Relaxed structures from a DFT study of interstitial Li at the Si core of the Frank partial of vacancy type in SiC (P63mc)

They can include metastable forms and reference structures, such as a clean host or a free molecule. Learned potentials proposed many of the starting structures, and made any amorphous part.

The defect in the perfect supercell (C384LiSi384, charge +1), relaxed in r2SCAN:
769
Lattice="15.992 -20.1532 0 15.992 20.1532 0 0 0 12.3107" pbc="T T T"
C 17.77 -15.736 0
Si 15.993 -15.111 -0.001
C 10.661 -13.226 0
C 15.992 -13.226 0
C 21.323 -13.227 0
Si 14.215 -12.594 0
Si 19.547 -12.594 0
C 8.885 -10.702 0
C 14.215 -10.701 0
C 19.546 -10.701 0
Si 10.662 -10.077 0
Si 15.992 -10.077 0
Si 21.323 -10.078 0
C 10.662 -8.189 0
C 15.992 -8.189 0
C 21.323 -8.189 0
Si 7.11 -7.56 0
Si 12.439 -7.558 0
Si 17.769 -7.558 0
Si 23.098 -7.559 0
C 7.111 -5.665 -0.001
C 12.439 -5.664 0
C 17.769 -5.664 0
C 23.099 -5.664 0
Si 10.663 -5.04 0
Si 15.992 -5.039 0
Si 21.321 -5.04 0
Si 26.649 -5.043 -0.001
C 10.663 -3.151 0
C 15.992 -3.151 0
C 21.322 -3.151 0
C 26.652 -3.151 -0.001
Si 8.888 -2.52 0
Si 14.216 -2.52 0
Si 19.544 -2.52 0
Si 24.87 -2.52 0
C 3.554 -0.627 0
C 8.886 -0.625 0
C 14.215 -0.625 0
C 19.545 -0.625 0
Si 5.337 0 0
Si 10.664 -0.001 0
Si 15.992 -0.001 0
Si 21.32 -0.001 0
C 5.332 1.887 0
C 10.662 1.887 0
C 15.992 1.887 0
C 21.322 1.888 0
C 26.651 1.889 -0.001
Si 7.111 2.519 0
Si 12.439 2.518 0
Si 17.768 2.518 0
Si 23.097 2.52 0
C 7.108 4.413 0
C 12.438 4.413 0
C 17.769 4.413 0
C 23.099 4.414 0
C 28.429 4.417 -0.001
Si 5.333 5.039 0
Si 10.662 5.036 0
Si 15.992 5.036 0
Si 21.321 5.037 0
Si 26.65 5.041 -0.001
C 10.662 6.926 0
C 15.992 6.926 0
C 21.323 6.926 0
Si 8.885 7.556 0
Si 14.215 7.555 0
Si 19.546 7.556 0
Si 24.875 7.558 0
C 8.884 9.451 0
C 14.215 9.451 0
C 19.546 9.452 0
Si 10.661 10.073 0
Si 15.992 10.072 0
Si 21.324 10.073 -0.001
C 10.661 11.964 0
C 15.992 11.964 0
C 21.325 11.962 -0.001
Si 12.436 12.59 0
Si 17.77 12.59 -0.001
C 12.437 14.49 -0.001
C 17.77 14.49 0
Si 15.993 15.104 0
C 15.989 17.011 0.006
Si 15.103 -17.626 1.539
C 15.103 -15.738 1.539
Si 13.325 -15.111 1.539
Si 18.661 -15.111 1.539
C 13.327 -13.226 1.539
C 18.658 -13.226 1.539
Si 11.549 -12.594 1.539
Si 16.881 -12.594 1.539
C 11.55 -10.701 1.539
C 16.881 -10.701 1.539
C 22.211 -10.702 1.539
Si 7.997 -10.078 1.539
Si 13.327 -10.077 1.539
Si 18.658 -10.077 1.539
C 7.997 -8.19 1.539
C 13.327 -8.189 1.539
C 18.657 -8.189 1.539
C 23.988 -8.189 1.539
Si 9.775 -7.559 1.539
Si 15.104 -7.558 1.539
Si 20.433 -7.558 1.539
Si 25.763 -7.56 1.539
C 9.774 -5.664 1.539
C 15.104 -5.664 1.539
C 20.434 -5.664 1.539
C 25.764 -5.664 1.539
Si 8 -5.041 1.539
Si 13.328 -5.04 1.539
Si 18.656 -5.04 1.539
Si 23.985 -5.041 1.539
C 2.711 -3.172 1.539
C 7.999 -3.152 1.539
C 13.327 -3.151 1.539
C 18.657 -3.151 1.539
C 23.987 -3.151 1.539
C 29.325 -3.143 1.538
Si 6.227 -2.52 1.539
Si 11.552 -2.52 1.539
Si 16.88 -2.52 1.539
Si 22.207 -2.52 1.539
Si 27.532 -2.519 1.539
C 0.892 -0.631 1.539
C 6.221 -0.626 1.539
C 11.55 -0.625 1.539
C 16.88 -0.625 1.539
C 22.209 -0.625 1.539
C 27.523 -0.623 1.539
Si 2.677 0.003 1.539
Si 8 -0.001 1.539
Si 13.328 -0.002 1.539
Si 18.656 -0.001 1.539
Si 23.982 0 1.539
Si 29.261 0.039 1.539
C 2.665 1.887 1.539
C 7.997 1.887 1.539
C 13.327 1.887 1.539
C 18.657 1.888 1.539
C 23.987 1.888 1.539
C 29.314 1.901 1.539
Si 4.447 2.521 1.539
Si 9.775 2.519 1.539
Si 15.104 2.518 1.539
Si 20.433 2.519 1.539
Si 25.76 2.522 1.539
C 4.442 4.413 1.539
C 9.773 4.413 1.539
C 15.104 4.413 1.539
C 20.434 4.413 1.539
C 25.765 4.414 1.539
Si 7.997 5.037 1.539
Si 13.327 5.036 1.539
Si 18.657 5.037 1.539
Si 23.986 5.038 1.539
C 7.996 6.926 1.539
C 13.327 6.926 1.539
C 18.657 6.926 1.539
C 23.988 6.926 1.539
Si 6.22 7.557 1.539
Si 11.55 7.555 1.539
Si 16.881 7.555 1.539
Si 22.21 7.557 1.539
C 11.55 9.451 1.539
C 16.881 9.452 1.539
C 22.212 9.451 1.539
Si 7.996 10.074 1.539
Si 13.326 10.072 1.539
Si 18.658 10.073 1.539
C 13.327 11.964 1.539
C 18.659 11.965 1.539
Si 15.104 12.589 1.539
Si 20.44 12.588 1.539
C 15.103 14.489 1.539
C 20.444 14.482 1.539
Si 13.326 15.104 1.539
Si 18.673 15.09 1.539
Si 16.97 17.576 1.538
Li 15.104 18.743 1.538
C 15.995 -18.251 3.081
Si 17.778 -17.624 3.08
C 17.771 -15.736 3.078
Si 15.993 -15.111 3.079
C 10.661 -13.226 3.078
C 15.992 -13.226 3.078
C 21.323 -13.227 3.078
Si 14.215 -12.594 3.078
Si 19.547 -12.594 3.078
C 8.885 -10.702 3.078
C 14.215 -10.701 3.078
C 19.546 -10.701 3.078
Si 10.662 -10.077 3.078
Si 15.992 -10.077 3.078
Si 21.323 -10.078 3.078
C 10.662 -8.189 3.078
C 15.992 -8.189 3.078
C 21.323 -8.189 3.078
Si 7.11 -7.56 3.078
Si 12.439 -7.558 3.078
Si 17.769 -7.558 3.078
Si 23.098 -7.559 3.078
C 7.111 -5.665 3.078
C 12.439 -5.664 3.078
C 17.769 -5.664 3.078
C 23.099 -5.664 3.077
Si 5.337 -5.044 3.079
Si 10.663 -5.04 3.078
Si 15.992 -5.04 3.078
Si 21.321 -5.04 3.078
Si 26.649 -5.043 3.078
C 5.34 -3.153 3.08
C 10.663 -3.151 3.078
C 15.992 -3.151 3.078
C 21.322 -3.151 3.077
C 26.652 -3.151 3.078
Si 3.574 -2.521 3.088
Si 8.888 -2.52 3.078
Si 14.216 -2.52 3.078
Si 19.544 -2.52 3.078
Si 24.87 -2.52 3.078
C 3.555 -0.627 3.078
C 8.886 -0.625 3.078
C 14.216 -0.625 3.078
C 19.545 -0.625 3.078
C 24.871 -0.625 3.079
C 30.206 -0.632 3.08
Si 0.029 0.04 3.126
Si 5.338 0 3.078
Si 10.664 -0.001 3.078
Si 15.992 -0.001 3.078
Si 21.32 -0.001 3.078
Si 26.639 0.003 3.084
C 5.332 1.887 3.078
C 10.662 1.887 3.078
C 15.992 1.887 3.078
C 21.322 1.888 3.078
C 26.651 1.889 3.079
Si 7.111 2.519 3.078
Si 12.439 2.518 3.078
Si 17.768 2.518 3.078
Si 23.097 2.52 3.078
Si 28.422 2.529 3.084
C 7.108 4.413 3.078
C 12.438 4.413 3.078
C 17.769 4.413 3.078
C 23.099 4.414 3.078
C 28.429 4.417 3.079
Si 5.333 5.039 3.078
Si 10.662 5.036 3.078
Si 15.992 5.036 3.078
Si 21.321 5.037 3.078
Si 26.65 5.041 3.078
C 10.662 6.926 3.078
C 15.992 6.926 3.078
C 21.323 6.926 3.078
Si 8.885 7.556 3.078
Si 14.215 7.555 3.078
Si 19.546 7.556 3.078
Si 24.875 7.558 3.078
C 8.884 9.451 3.078
C 14.215 9.451 3.078
C 19.546 9.452 3.078
Si 10.661 10.073 3.078
Si 15.992 10.072 3.078
Si 21.324 10.073 3.078
C 10.661 11.964 3.078
C 15.992 11.964 3.078
C 21.324 11.962 3.079
Si 12.436 12.59 3.077
Si 17.77 12.59 3.079
C 12.437 14.49 3.078
C 17.77 14.49 3.077
Si 15.993 15.104 3.077
C 15.989 17.011 3.071
Si 14.171 17.576 3.153
Si 15.101 -17.623 4.624
C 15.103 -15.736 4.617
Si 13.325 -15.11 4.618
Si 18.66 -15.112 4.618
C 13.326 -13.226 4.617
C 18.658 -13.226 4.617
Si 11.549 -12.594 4.617
Si 16.881 -12.594 4.617
C 11.55 -10.701 4.617
C 16.881 -10.701 4.616
C 22.211 -10.702 4.616
Si 7.997 -10.078 4.617
Si 13.327 -10.077 4.617
Si 18.657 -10.077 4.617
C 7.997 -8.19 4.617
C 13.327 -8.189 4.617
C 18.657 -8.189 4.616
C 23.988 -8.19 4.616
Si 9.774 -7.559 4.617
Si 15.104 -7.558 4.617
Si 20.433 -7.558 4.616
Si 25.763 -7.561 4.617
C 9.774 -5.664 4.617
C 15.104 -5.664 4.617
C 20.434 -5.664 4.616
C 25.764 -5.664 4.616
Si 8 -5.041 4.617
Si 13.328 -5.04 4.617
Si 18.656 -5.04 4.616
Si 23.984 -5.041 4.617
C 2.667 -3.151 4.616
C 8 -3.152 4.617
C 13.328 -3.151 4.617
C 18.657 -3.151 4.616
C 23.986 -3.152 4.617
Si 6.227 -2.52 4.619
Si 11.552 -2.52 4.617
Si 16.88 -2.52 4.616
Si 22.207 -2.52 4.616
Si 27.521 -2.522 4.625
C 0.898 -0.623 4.631
C 6.221 -0.625 4.617
C 11.551 -0.625 4.616
C 16.88 -0.625 4.616
C 22.209 -0.625 4.617
C 27.541 -0.627 4.616
Si 2.679 0.003 4.622
Si 8 -0.001 4.617
Si 13.328 -0.002 4.616
Si 18.656 -0.001 4.617
Si 23.982 0 4.618
Si 29.312 0.003 4.624
C 2.668 1.889 4.617
C 7.997 1.887 4.617
C 13.327 1.887 4.616
C 18.657 1.888 4.616
C 23.987 1.888 4.617
C 29.319 1.887 4.615
Si 4.447 2.522 4.618
Si 9.775 2.519 4.617
Si 15.104 2.518 4.616
Si 20.433 2.519 4.617
Si 25.76 2.521 4.618
C 4.443 4.414 4.617
C 9.773 4.413 4.616
C 15.104 4.413 4.616
C 20.434 4.413 4.616
C 25.764 4.414 4.617
Si 7.997 5.037 4.617
Si 13.327 5.036 4.616
Si 18.657 5.037 4.617
Si 23.986 5.038 4.617
C 7.996 6.925 4.616
C 13.327 6.926 4.616
C 18.657 6.926 4.617
C 23.988 6.926 4.617
Si 6.22 7.557 4.617
Si 11.55 7.555 4.616
Si 16.881 7.555 4.617
Si 22.211 7.557 4.617
C 11.55 9.451 4.616
C 16.881 9.452 4.617
C 22.212 9.451 4.617
Si 7.996 10.074 4.617
Si 13.326 10.072 4.617
Si 18.658 10.073 4.617
C 13.326 11.964 4.617
C 18.658 11.964 4.617
Si 15.104 12.59 4.617
Si 20.436 12.593 4.617
C 15.103 14.49 4.617
C 20.436 14.489 4.616
Si 13.319 15.089 4.627
Si 18.661 15.11 4.618
Si 16.886 17.635 4.622
C 29.295 -3.172 4.653
C 15.992 -18.264 6.156
Si 17.771 -17.631 6.157
C 17.769 -15.739 6.155
Si 15.993 -15.111 6.157
C 10.661 -13.227 6.155
C 15.992 -13.226 6.155
C 21.323 -13.227 6.155
Si 14.215 -12.594 6.156
Si 19.547 -12.595 6.156
C 8.885 -10.702 6.155
C 14.215 -10.701 6.155
C 19.546 -10.701 6.155
Si 10.662 -10.077 6.155
Si 15.992 -10.077 6.155
Si 21.323 -10.078 6.155
C 10.662 -8.189 6.155
C 15.992 -8.189 6.155
C 21.322 -8.19 6.155
Si 7.109 -7.559 6.155
Si 12.439 -7.558 6.155
Si 17.769 -7.558 6.155
Si 23.098 -7.559 6.155
C 7.109 -5.664 6.155
C 12.439 -5.664 6.155
C 17.769 -5.664 6.155
C 23.098 -5.664 6.155
Si 5.334 -5.041 6.156
Si 10.663 -5.04 6.155
Si 15.992 -5.04 6.155
Si 21.32 -5.04 6.155
Si 26.647 -5.045 6.157
C 5.333 -3.151 6.155
C 10.663 -3.151 6.156
C 15.992 -3.151 6.155
C 21.321 -3.151 6.155
C 26.645 -3.154 6.159
Si 3.559 -2.52 6.157
Si 8.889 -2.52 6.156
Si 14.216 -2.52 6.155
Si 19.543 -2.52 6.155
Si 24.868 -2.52 6.157
C 3.559 -0.625 6.157
C 8.886 -0.625 6.155
C 14.215 -0.625 6.155
C 19.545 -0.625 6.155
C 24.875 -0.626 6.155
C 30.208 -0.627 6.155
Si 0.001 0.004 6.165
Si 5.337 0 6.156
Si 10.664 -0.001 6.155
Si 15.992 -0.001 6.155
Si 21.32 -0.001 6.156
Si 26.648 0.001 6.157
C 5.332 1.888 6.156
C 10.662 1.887 6.155
C 15.992 1.887 6.155
C 21.322 1.888 6.155
C 26.652 1.887 6.155
Si 7.111 2.519 6.155
Si 12.439 2.518 6.155
Si 17.768 2.518 6.155
Si 23.096 2.52 6.156
Si 28.427 2.522 6.157
C 7.108 4.413 6.155
C 12.438 4.413 6.155
C 17.769 4.413 6.155
C 23.099 4.413 6.155
C 28.43 4.413 6.155
Si 5.333 5.039 6.156
Si 10.662 5.036 6.155
Si 15.992 5.036 6.155
Si 21.321 5.037 6.155
Si 26.651 5.039 6.156
C 10.661 6.925 6.155
C 15.992 6.926 6.155
C 21.323 6.926 6.155
Si 8.885 7.556 6.155
Si 14.215 7.555 6.155
Si 19.546 7.556 6.155
Si 24.876 7.557 6.155
C 8.884 9.45 6.155
C 14.215 9.451 6.155
C 19.546 9.452 6.155
Si 10.66 10.072 6.155
Si 15.992 10.072 6.155
Si 21.323 10.074 6.155
C 10.659 11.961 6.155
C 15.992 11.964 6.155
C 21.323 11.964 6.155
Si 12.435 12.586 6.157
Si 17.77 12.593 6.156
C 12.433 14.481 6.16
C 17.769 14.49 6.155
Si 15.994 15.11 6.157
C 15.991 17.002 6.155
Si 14.215 17.631 6.171
Si 15.102 -17.629 7.694
C 15.103 -15.738 7.694
Si 13.326 -15.113 7.694
Si 18.659 -15.113 7.694
C 13.327 -13.227 7.694
C 18.658 -13.227 7.694
Si 11.549 -12.595 7.694
Si 16.882 -12.594 7.694
C 11.55 -10.702 7.694
C 16.881 -10.701 7.694
C 22.211 -10.702 7.694
Si 7.997 -10.078 7.694
Si 13.327 -10.077 7.694
Si 18.657 -10.077 7.694
C 7.997 -8.189 7.694
C 13.327 -8.189 7.694
C 18.657 -8.189 7.694
C 23.987 -8.19 7.694
Si 9.774 -7.558 7.694
Si 15.104 -7.558 7.694
Si 20.433 -7.558 7.694
Si 25.762 -7.562 7.694
C 9.774 -5.664 7.694
C 15.104 -5.664 7.694
C 20.434 -5.664 7.694
C 25.761 -5.666 7.694
Si 7.999 -5.04 7.694
Si 13.328 -5.04 7.694
Si 18.656 -5.04 7.694
Si 23.983 -5.041 7.694
C 2.666 -3.151 7.694
C 7.998 -3.151 7.694
C 13.328 -3.151 7.694
C 18.657 -3.151 7.694
C 23.983 -3.152 7.694
C 29.314 -3.155 7.694
Si 6.224 -2.52 7.694
Si 11.552 -2.52 7.694
Si 16.88 -2.52 7.694
Si 22.206 -2.52 7.694
Si 27.535 -2.52 7.694
C 0.891 -0.625 7.694
C 6.222 -0.625 7.694
C 11.551 -0.625 7.694
C 16.88 -0.625 7.694
C 22.21 -0.625 7.694
C 27.541 -0.626 7.694
Si 2.67 0.001 7.694
Si 8.001 -0.001 7.694
Si 13.328 -0.001 7.694
Si 18.656 -0.001 7.694
Si 23.984 0 7.694
Si 29.314 0.002 7.694
C 2.666 1.888 7.694
C 7.997 1.887 7.694
C 13.327 1.887 7.694
C 18.657 1.887 7.694
C 23.987 1.888 7.694
C 29.319 1.888 7.694
Si 4.446 2.521 7.694
Si 9.775 2.519 7.694
Si 15.104 2.518 7.694
Si 20.432 2.519 7.694
Si 25.761 2.521 7.694
C 4.443 4.414 7.694
C 9.773 4.413 7.694
C 15.104 4.413 7.694
C 20.434 4.413 7.694
C 25.765 4.413 7.694
Si 7.997 5.037 7.694
Si 13.327 5.036 7.694
Si 18.657 5.037 7.694
Si 23.986 5.038 7.694
C 7.996 6.925 7.694
C 13.327 6.926 7.694
C 18.657 6.926 7.694
C 23.988 6.926 7.694
Si 6.22 7.557 7.694
Si 11.55 7.555 7.694
Si 16.88 7.555 7.694
Si 22.211 7.557 7.694
C 11.55 9.45 7.694
C 16.881 9.452 7.694
C 22.211 9.452 7.694
Si 7.995 10.074 7.694
Si 13.327 10.07 7.694
Si 18.658 10.074 7.694
C 13.327 11.96 7.694
C 18.658 11.964 7.694
Si 15.103 12.591 7.694
Si 20.436 12.594 7.694
C 15.103 14.489 7.694
C 20.435 14.49 7.694
Si 13.324 15.106 7.694
Si 18.66 15.111 7.694
Si 16.885 17.633 7.694
C 15.992 -18.264 9.232
Si 17.771 -17.631 9.232
C 17.769 -15.739 9.233
Si 15.993 -15.111 9.232
C 10.661 -13.227 9.233
C 15.992 -13.226 9.233
C 21.323 -13.227 9.233
Si 14.215 -12.594 9.233
Si 19.547 -12.595 9.233
C 8.885 -10.702 9.233
C 14.215 -10.701 9.233
C 19.546 -10.701 9.233
Si 10.662 -10.077 9.233
Si 15.992 -10.077 9.233
Si 21.323 -10.078 9.233
C 10.662 -8.189 9.233
C 15.992 -8.189 9.233
C 21.322 -8.19 9.233
Si 7.109 -7.559 9.233
Si 12.439 -7.558 9.233
Si 17.769 -7.558 9.233
Si 23.098 -7.559 9.233
C 7.109 -5.664 9.233
C 12.439 -5.664 9.233
C 17.769 -5.664 9.233
C 23.098 -5.664 9.233
Si 5.334 -5.041 9.232
Si 10.663 -5.04 9.233
Si 15.992 -5.04 9.233
Si 21.32 -5.04 9.233
Si 26.647 -5.045 9.231
C 5.333 -3.151 9.233
C 10.663 -3.151 9.233
C 15.992 -3.151 9.233
C 21.321 -3.151 9.233
C 26.645 -3.154 9.229
Si 3.559 -2.52 9.231
Si 8.889 -2.52 9.232
Si 14.216 -2.52 9.233
Si 19.543 -2.52 9.233
Si 24.867 -2.52 9.231
C 3.559 -0.625 9.231
C 8.886 -0.625 9.233
C 14.215 -0.625 9.233
C 19.545 -0.625 9.233
C 24.875 -0.626 9.233
C 30.208 -0.627 9.234
Si 0.001 0.004 9.224
Si 5.338 0 9.232
Si 10.664 -0.001 9.233
Si 15.992 -0.001 9.233
Si 21.32 -0.001 9.232
Si 26.648 0.001 9.231
C 5.332 1.888 9.233
C 10.662 1.887 9.233
C 15.992 1.887 9.233
C 21.322 1.888 9.233
C 26.652 1.887 9.233
Si 7.111 2.519 9.233
Si 12.44 2.518 9.233
Si 17.768 2.518 9.233
Si 23.096 2.52 9.232
Si 28.427 2.521 9.232
C 7.108 4.413 9.233
C 12.438 4.413 9.233
C 17.769 4.413 9.233
C 23.099 4.413 9.233
C 28.43 4.413 9.233
Si 5.333 5.039 9.233
Si 10.662 5.036 9.233
Si 15.992 5.036 9.233
Si 21.321 5.037 9.233
Si 26.651 5.039 9.233
C 10.661 6.925 9.233
C 15.992 6.926 9.233
C 21.323 6.926 9.233
Si 8.885 7.556 9.233
Si 14.215 7.555 9.233
Si 19.546 7.556 9.233
Si 24.876 7.557 9.233
C 8.884 9.45 9.233
C 14.215 9.451 9.233
C 19.546 9.452 9.233
Si 10.66 10.072 9.233
Si 15.992 10.072 9.233
Si 21.323 10.074 9.233
C 10.659 11.961 9.233
C 15.992 11.964 9.233
C 21.323 11.964 9.233
Si 12.435 12.586 9.231
Si 17.77 12.592 9.233
C 12.433 14.481 9.228
C 17.769 14.49 9.233
Si 15.993 15.11 9.232
C 15.991 17.002 9.233
Si 14.215 17.631 9.218
C 29.295 -3.172 10.735
Si 15.101 -17.623 10.764
C 15.103 -15.736 10.771
Si 13.325 -15.11 10.77
Si 18.66 -15.112 10.771
C 13.326 -13.226 10.771
C 18.658 -13.226 10.772
Si 11.549 -12.594 10.771
Si 16.881 -12.594 10.771
C 11.55 -10.701 10.772
C 16.881 -10.701 10.772
C 22.211 -10.702 10.772
Si 7.997 -10.078 10.771
Si 13.327 -10.077 10.772
Si 18.657 -10.077 10.772
C 7.997 -8.19 10.771
C 13.327 -8.189 10.772
C 18.657 -8.189 10.772
C 23.988 -8.19 10.772
Si 9.774 -7.559 10.772
Si 15.104 -7.558 10.772
Si 20.433 -7.558 10.772
Si 25.763 -7.561 10.772
C 9.774 -5.664 10.771
C 15.104 -5.664 10.772
C 20.434 -5.664 10.772
C 25.764 -5.664 10.772
Si 8 -5.041 10.771
Si 13.328 -5.04 10.772
Si 18.656 -5.04 10.772
Si 23.984 -5.041 10.772
C 2.667 -3.151 10.772
C 8 -3.152 10.771
C 13.328 -3.151 10.772
C 18.657 -3.151 10.772
C 23.986 -3.152 10.772
Si 6.227 -2.52 10.769
Si 11.552 -2.52 10.772
Si 16.88 -2.52 10.772
Si 22.207 -2.52 10.772
Si 27.521 -2.521 10.763
C 0.898 -0.623 10.757
C 6.221 -0.626 10.772
C 11.551 -0.625 10.772
C 16.88 -0.625 10.772
C 22.209 -0.625 10.771
C 27.541 -0.627 10.772
Si 2.679 0.003 10.766
Si 8 -0.001 10.772
Si 13.328 -0.002 10.772
Si 18.656 -0.001 10.772
Si 23.982 0 10.77
Si 29.312 0.003 10.765
C 2.668 1.889 10.771
C 7.997 1.887 10.772
C 13.327 1.887 10.772
C 18.657 1.887 10.772
C 23.986 1.888 10.771
C 29.319 1.887 10.773
Si 4.447 2.522 10.771
Si 9.775 2.519 10.772
Si 15.104 2.518 10.772
Si 20.433 2.519 10.772
Si 25.76 2.521 10.77
C 4.443 4.414 10.772
C 9.773 4.413 10.772
C 15.104 4.413 10.772
C 20.434 4.413 10.772
C 25.764 4.414 10.771
Si 7.997 5.037 10.772
Si 13.327 5.036 10.772
Si 18.657 5.037 10.772
Si 23.986 5.038 10.771
C 7.996 6.925 10.772
C 13.327 6.926 10.772
C 18.657 6.926 10.772
C 23.988 6.926 10.772
Si 6.22 7.557 10.772
Si 11.55 7.555 10.772
Si 16.881 7.555 10.772
Si 22.211 7.557 10.771
C 11.55 9.451 10.772
C 16.881 9.452 10.772
C 22.212 9.451 10.771
Si 7.996 10.074 10.772
Si 13.326 10.072 10.772
Si 18.658 10.073 10.772
C 13.326 11.964 10.771
C 18.658 11.964 10.771
Si 15.104 12.59 10.771
Si 20.436 12.593 10.772
C 15.103 14.49 10.771
C 20.436 14.489 10.772
Si 13.319 15.089 10.761
Si 18.661 15.11 10.77
Si 16.886 17.635 10.766
Si 14.171 17.576 12.235
C 15.994 -18.251 12.307
Si 17.778 -17.624 12.308
Si 5.337 -5.044 12.309
C 5.34 -3.153 12.308
Si 3.574 -2.521 12.3
C 24.871 -0.625 12.309
C 30.206 -0.632 12.308
Si 0.029 0.04 12.262
Si 26.639 0.003 12.305
Si 28.422 2.529 12.305
